DFT results

MACE-MPA-0 (machine-learned potential) predicts that Sc2CoPd [P4/mmm] (remark: without LO-TO splitting) has a highest Γ-point phonon frequency of 258 1/cm.
r2SCAN+rVV10 predicts that InVO4 [Cmcm] (+0.75% shear strain between [010] and [001]) has a calculated bandgap energy of 3.58 eV.
PBEsol predicts that Zn$_{3}$Au$_{4}$Ti [P4/mmm, tetragonal] has a density of states within about 0.2 eV of the Fermi energy of 0.495 states/eV per atom, a G$_{VRH}$ of 25.00 GPa, a modulus of elasticity (Hill average) of 70.92 GPa, an elastic stiffness constant C$_{11}$ of 213.3 GPa, an elastic stiffness constant C$_{12}$ of 83.23 GPa and an elastic stiffness constant C$_{13}$ of 141.7 GPa.
HSE06 gives PtZnLa$_{2}$O$_{6}$ [R-3, rhombohedral] a formation energy per atom of -2.34 eV/atom.